First-principles data

We ran r2SCAN+rVV10 on a native Zn interstitial in tetragonal Hg3ZnSe4 (I-42m, tetragonal) and found that its voltage on addition of one Zn atom is -0.46 V, its V(host + one Zn atom) − V(host) is 10.2 Å³ and its net cell magnetic moment change ΔM for one added Zn atom is 0.00 Bohr magnetons.